Compound, Symmetry, Method, E_surf [J m⁻²]
La₄O₁₃Si₃Sr(21-30), No. 173, DFT-r2SCAN, 1.38